ordered KSnP0.5Sb0.5 (P3m1, trigonal)
functional: MACE-MPA-0 (machine-learned potential)
cell volume per atom: 32.9 A^3/atom

CdLiNaO2 (P3m1, trigonal), -3% equibiaxial strain in (11-20)
functional: r²SCAN+D4
cell volume per atom: 11.8 A^3/atom

Ge2MnTe4 (C2/m, monoclinic)
functional: GGA-PBEsol
DOS within ~0.4 eV of E_F: 0.445 states/eV per atom
spin polarization around the Fermi energy: 18.45 %
Voigt–Reuss–Hill shear modulus: 14.91 GPa
E_VRH: 39.94 GPa
frequency of the highest optical mode at Γ in the computed cell: 211.0 cm-1
maximum atom-resolved spin moment: 3.436 Bohr magnetons

Sr3Ra3Se2O4 (P-1, triclinic)
functional: LC-ωPBE
computed direct gap E_g,dir: 7.522 eV

IrWTa2 (Fm-3m, cubic)
functional: OFR2
remark: doubtful
DOS within ~0.2 eV of E_F: 0.673 states/eV per atom
average band velocity magnitude at E_F: 4.383 10⁵ m/s

RuO2 (Pnnm, orthorhombic), at the lattice parameters of RuN2
functional: r²SCAN+rVV10
DOS within ~0.4 eV of E_F: 0.608 states/eV per atom

InNi2Ta (Fm-3m, cubic)
functional: SOGGA
cell volume per atom: 14.1 A^3/atom

Zn3TiSc2 (Cmmm, orthorhombic)
functional: MACE-MPA-0 (machine-learned potential)
heat of formation: -0.29 eV atom⁻¹